First-principles data

We ran HISS on N vacancy close to the Si(001)/Si$_{2}$N$_{2}$O interface (at a depth of 1.4 Å in amorphous Si$_{2}$N$_{2}$O from interface 1, 3-fold coordinated by Si) (remark: one site in one model; a metastable level in HSE06; includes a wider rearrangement of the stack; the same calculation in HSE06 missed its lab check) and found that its defect level (0/-1) above E$_{V}$ of silicon is 1.25 eV. We ran TASK on a Si dangling bond (backed by two N and one O) with As in place of the Si near the interface of Si4O5N2 on Si(001) (4.1 Å into the amorphous Si4O5N2 from interface 1) (remark: one site in one model; the same calculation in HSE06 missed its lab check) and found that its defect level (0/-1) above E$_{V}$ of silicon is 0.98 eV. We ran HISS on H_i near the SiO$_{2}$/Si(001) interface in model 2 (z = 3.9 Å into a-SiO$_{2}$ (z = 0 at interface 1), nearest bonded atoms 1 H at q = +1 and 1 H at q = -1) (remark: one site in one model; its rebonding leaves an atom further out short of a bond; the defect moves or rebonds away from this site; the same calculation in HSE06 missed its lab check) and found that its defect level (+1/0) above E$_{V}$ of silicon is 0.35 eV and its defect level (0/-1) above E$_{V}$ of silicon is 1.21 eV. We ran HISS on O_i near the interfaces of the Hf$_{0.5}$Zr$_{0.5}$O$_{2}$/SiO$_{2}$/Si(001) stack (1.5 Å into the amorphous SiO2 from interface 2, the first interface of SiO2 with Hf0.5Zr0.5O2, bonded to 1 O + 1 Si at charge 0, bonded to 2 Si at charge -2) (remark: one site in one model; one charge is only metastable; not converged with the cell's size; the same calculation in HSE06 missed its lab check) and found that its defect level (0/-2) above E$_{V}$ of silicon is -0.42 eV. We ran TASK on near-interface O interstitial in HfO$_{2}$/Si(001) (6.5 Å into the amorphous HfO2 from interface 1, the upper (001) face of Si against HfO2, bonded to 3 Hf + 1 O at charge 0, bonded to 3 Hf at charge -2) (remark: one site in one model; one charge is only metastable; includes a wider rearrangement of the stack; its depth differs with its charge; the same calculation in HSE06 missed its lab check) and found that its defect level (0/-2) above E$_{V}$ of silicon is -1.65 eV. When interstitial O near the interface of HfO2/SiO2 on Si(001) (0.1 Å into the amorphous SiO2 from interface 2, the first interface of SiO2 with HfO2, bonded to 1 Hf + 1 O + 1 Si at charge 0, bonded to 1 Hf + 1 Si at charge -2) is calculated with TASK (remark: one site in one model; one charge is only metastable; its depth differs with its charge; the same calculation in HSE06 missed its lab check), the defect level (0/-1) above E$_{V}$ of silicon is -0.98 eV. We ran HISS on a silicon vacancy close to the Si(001)/Al$_{2}$O$_{3}$ interface (8.6 Å into the Si from interface 2, the lower (001) face of Si against Al2O3, at a site bonded to 4 Si) (remark: one site in one model; a broken-symmetry spin state; the same calculation in HSE06 missed its lab check) and found that its defect level (+1/0) above E$_{V}$ of silicon is 0.30 eV and its defect level (0/-1) above E$_{V}$ of silicon is 1.05 eV.